Calculated properties

## α-cristobalite SiO$_{2}$(101) slab terminated by 4.9 single Si–OH groups per nm² of surface, etch step (*O)3SiF + HF(g) + H2O(g) → (*O)2SiF2 + *OH + H2O(g) (HF breaking the Si-O back bond, with H2O as the proton's relay; biaxially strained by -4%), 1.50 nm² supercell
HSE06-D3(BJ)//r2SCAN+rVV10 with a CCSD(T) cluster correction results
remark: r2SCAN+rVV10 missed its lab check on barriers; a better way to the gas may need less
overall barrier (largest rise from any state to a later one, desorption included): 1.58 eV

## AlN(10-10) with NH$_{2}$ on every surface Al and H on every surface N, one per atom, reaction N-H* + AlCl3 → N-AlCl2* + HCl (first ligand exchange), surface cell area 0.93 nm²
ωB97M-V//r2SCAN+rVV10 results
remark: r2SCAN+rVV10 missed its lab check on barriers; the path ends above the lowest product, and the step's own rise may be far lower
overall barrier (largest rise from any state to a later one, desorption included): 1.44 eV

## H-terminated Ge(110) (one H per surface Ge atom), etch step (*Ge)(*GeH)2Ge• + Cl2(g) → (*Ge)(*GeH)2GeCl + Cl(g) (the dangling bond taking Cl from Cl2), 1.36 nm² supercell
r2SCAN+rVV10 results
remark: this method missed its lab check on barriers; no saddle was found; other bonds change too; semilocal DFT tends to lower or remove radicals' barriers; the barrier from the intact adsorbed state is unknown
overall barrier (largest rise from any state to a later one, desorption included): 1.55 eV

## hydroxylated α-Al2O3(0001), with 5.1 terminal OH and 5.1 bridging OH per nm², reaction O-H* + GaMe3 → O-GaMe2* + CH4 (first ligand exchange), 1.37 nm² cell
r2SCAN+rVV10 results
remark: this method missed its lab check on barriers; includes a rearrangement after desorption
overall barrier (largest rise from any state to a later one, desorption included): 0.74 eV

## inward diffusion of H at the ferromagnetic Ni(111) surface, initial state: most stable surface site, final state: most stable subsurface site down to 2.15 Å, moving atom: the most weakly adsorbed of 7 H per cell (14.7 nm⁻²), others remain adsorbed
rev-vdW-DF2 results
remark: not checked against measurements; the saddle leads to a state with another adatom moved
overall barrier (without zero-point energy): 0.72 eV
zero-point correction to the barrier: 0.01 eV
rate prefactor (300 °C): 9.7e+12 s⁻¹

## hydroxylated monoclinic HfO2(-111), with 2.3 terminal OH, 2.3 bridging OH and 2.3 H2O per nm², reaction O-H* + SiH3(NiPr2) → O-SiH3* + HNiPr2 (first ligand exchange), 1.31 nm² cell
RPBE//r2SCAN+rVV10 results
remark: r2SCAN+rVV10 missed its lab check on barriers; a higher saddle may lie on the way; the by-product is still bonded; the path ends above the lowest product, and the step's own rise may be far lower
overall barrier (largest rise from any state to a later one, desorption included): 1.73 eV

## HfF4(-111), ligand transfer F* + AlCl(CH3)2 → Cl* + AlF(CH3)2, which hands Cl to a top Hf atom (originally bonded to 6 F), 1.78 nm² cell
HSE06-D3(BJ)//r2SCAN+rVV10 results
remark: r2SCAN+rVV10 missed its lab check on barriers; a higher saddle may lie on the way; a lower path may exist; a more strongly bound state lies off this path
overall barrier (largest rise from any state to a later one, desorption included): 1.60 eV

## B diffusing outward at the Ru(10-10) surface, B_sub → B_ads at 1.4 atoms nm⁻², minimum-energy sites, subsurface site taken within the first 2.15 Å
RPBE on rescaled rev-vdW-DF2 geometries results
remark: not checked against measurements; a host atom moved far off its site
overall barrier (without zero-point energy): 0.80 eV

## (OH + H)/Si(100)-(2×1) at one pair per dimer with all OH along the same edge of the row, reaction O-H* + Zr(NMe2)4 → O-Zr(NMe2)3* + HNMe2 (first ligand exchange), 1.18 nm² surface cell
r2SCAN+rVV10 results
remark: this method missed its lab check on barriers; no saddle was found; other bonds change too; the barrier from the intact adsorbed state is unknown
overall barrier (largest rise from any state to a later one, desorption included): 1.27 eV

## bare monoclinic ZrO2(-111), etch step *OH + *OH → *O + H2O(g) (H2O forming from OH and a neighbouring OH; once the site has reacted with 2 HCl), 1.33 nm² cell
ωB97M-V//r2SCAN+rVV10 results
remark: not checked against measurements; a better way to the gas may need less; the initial surface may have a lower form
overall barrier (largest rise from any state to a later one, desorption included): 2.94 eV

## S diffusion into the Ta(110) surface, 1.6 S atoms/nm², from the lowest-energy site within 2.15 Å below the surface to the lowest-energy site at a depth of 2.15–4.3 Å
r2SCAN+rVV10 on rescaled rev-vdW-DF2 geometries results
remark: not checked against measurements; a host atom moved far off its site; the saddle leads to a state with a displaced host atom
overall barrier (without zero-point energy): 2.07 eV

## rutile-structured SnO$_{2}$ (110) surface without adsorbates, etch step *OH + *OH → *O + H2O(g) (H2O forming from OH and a neighbouring OH; once the site has reacted with 2 HCl), 1.29 nm² supercell
HSE06-D3(BJ)//r2SCAN+rVV10 results
remark: not checked against measurements; a better way to the gas may need less; sensitive to the slab's thickness; the initial surface may have a lower form
overall barrier (largest rise from any state to a later one, desorption included): 3.53 eV